{"compound": "MoRu2Ni", "space_group": "P-6m2", "method": "DFT-r2SCAN", "formation energy from the elements [eV per atom]": 0.16}
{"compound": "TiNbGe", "space_group": "I4/mmm", "method": "r2SCAN+rVV10", "formation energy from the elements [eV per atom]": -0.60}
{"compound": "Ta3Nb", "space_group": "Fm-3m", "method": "PET-OMAD-S (machine-learned potential)", "formation energy from the elements [eV per atom]": 0.00}
{"compound": "TlS3Cl", "space_group": "R3m", "method": "TM", "formation energy from the elements [eV per atom]": -0.10}